DFT results

defect chalcopyrite cadmium indium selenide
functional: rSCAN
remark: doubtful: it includes the strain energy of another functional's geometry
E<sub>f</sub>: -0.72 eV/atom

6H-ZnS (P63mc), Li substituting for Zn (site 2 of 3), 1 in 18
functional: PBEsol
remark: doubtful
net μ<sub>spin</sub> per cell: 0.181 μB
max. atomic spin moment m<sub>s</sub>: 0.024 μB